DFT results

compound  symmetry  system  theory  remark  result
rhombohedral LiNbO3  R3c  Mo at the Nb position, each chemical potential set to the energy per atom of the pure element  r2SCAN with HSE06 band edges  not checked against measurements  formation energy with the Fermi level at midgap 2.17 eV; favored charge state for the Fermi level at the gap center 1 e
Si2ON2  Cmc21  Cd on Si's site, with the pure elements as reservoirs  r2SCAN with HSE06 band edges  not converged with the cell's size; not checked against measurements  formation energy with the Fermi level at midgap 6.46 eV; favored charge state for the Fermi level at the gap center -2 e
cubic SrTiO3  Pm-3m  F interstitial, each chemical potential set to the energy per atom of the pure element  HSE  a lower state may be missing; not checked against measurements  formation energy with the Fermi level at midgap -0.74 eV; favored charge state for the Fermi level at the gap center 1 e; defect formation energy of the +1 charge state for EF at the valence band edge -2.40 eV; defect formation energy of the -1 charge state for EF at the valence band edge 1.85 eV
monoclinic HfO2  P21/c  Sc at the Hf position, each chemical potential set to the energy per atom of the pure element  HSE  a hybrid suits this metal reservoir poorly; not checked against measurements  formation energy with the Fermi level at midgap 0.78 eV; favored charge state for the Fermi level at the gap center -1 e; defect formation energy of the +2 charge state for EF at the valence band edge 1.54 eV; defect formation energy of the +1 charge state for EF at the valence band edge 1.82 eV; defect formation energy of the -1 charge state for EF at the valence band edge 3.62 eV
beta-Si3N4  -  Pd at the Si position, each chemical potential set to the energy per atom of the pure element  HSE  a hybrid suits this metal reservoir poorly; not checked against measurements  formation energy with the Fermi level at midgap 7.55 eV; favored charge state for the Fermi level at the gap center -2 e; defect formation energy of the +1 charge state for EF at the valence band edge 8.85 eV; defect formation energy of the 0 charge state for EF at the valence band edge 9.22 eV; defect formation energy of the -1 charge state for EF at the valence band edge 10.65 eV; defect formation energy of the -2 charge state for EF at the valence band edge 13.31 eV
ZnInGaO4  R3m  Be at the Zn position, each chemical potential set to the energy per atom of the pure element  rev-vdW-DF2 with HSE06 band edges  not checked against measurements  formation energy with the Fermi level at midgap -2.09 eV; favored charge state for the Fermi level at the gap center 0.00 e
diamond (C)  -  Mn on a lattice site, each chemical potential set to the energy per atom of the pure element  rev-vdW-DF2 with HSE06 band edges  not converged with the cell's size; not checked against measurements  formation energy with the Fermi level at midgap 7.00 eV; favored charge state for the Fermi level at the gap center 0.00 e
h-BN  -  Sc at the B position, each chemical potential set to the energy per atom of the pure element  r2SCAN+rVV10 with HSE06 band edges  not converged with the cell's size; not checked against measurements  formation energy with the Fermi level at midgap 2.45 eV; favored charge state for the Fermi level at the gap center 0.00 e
α-quartz GeO2  P3121  interstitial Ta, with the pure elements as reservoirs  rev-vdW-DF2 with HSE06 band edges  a lower state may be missing; an unsure finite-size correction; the guest may have taken a host atom's site; not checked against measurements  formation energy with the Fermi level at midgap -2.91 eV; favored charge state for the Fermi level at the gap center 3 e
B4C  Cm  Cl interstitial, each chemical potential set to the energy per atom of the pure element  r2SCAN with HSE06 band edges  a lower state may be missing; not checked against measurements  formation energy with the Fermi level at midgap 7.26 eV; favored charge state for the Fermi level at the gap center 1 e
periclase (MgO)  -  Br at the O position, each chemical potential set to the energy per atom of the pure element  rev-vdW-DF2 with HSE06 band edges  not converged with the cell's size; not checked against measurements  formation energy with the Fermi level at midgap 7.19 eV; favored charge state for the Fermi level at the gap center 1 e
cristobalite-like GeSe2  I-42d  vanadium at the Ge position, each chemical potential set to the energy per atom of the pure element  rev-vdW-DF2 with HSE06 band edges  not checked against measurements  formation energy with the Fermi level at midgap -0.55 eV; favored charge state for the Fermi level at the gap center 0.00 e
wurtzite CdSe  P63mc  Ge on Se's site, with the pure elements as reservoirs  r2SCAN+rVV10 with HSE06 band edges  not checked against measurements  formation energy with the Fermi level at midgap 3.80 eV; favored charge state for the Fermi level at the gap center 0.00 e
tetragonal BaTiO3  P4mm  Sn at the Ba position, each chemical potential set to the energy per atom of the pure element  rev-vdW-DF2 with HSE06 band edges  the perfect host is probably unstable at 0 K; not checked against measurements  formation energy with the Fermi level at midgap 4.37 eV; favored charge state for the Fermi level at the gap center 0.00 e
GaAl7N8  Cm  Pt at the Al position, ordered alloy, Wyckoff position 2a, coordinated by 4 N at an average distance of 1.90 Å, chemical potentials referenced to the elemental phases  rev-vdW-DF2 with HSE06 band edges  not checked against measurements  formation energy with the Fermi level at midgap 7.76 eV; favored charge state for the Fermi level at the gap center 0.00 e
ZrO2  P42/nmc  Cd on Zr's site, with the pure elements as reservoirs  r2SCAN with HSE06 band edges  not checked against measurements  formation energy with the Fermi level at midgap 7.85 eV; favored charge state for the Fermi level at the gap center -2 e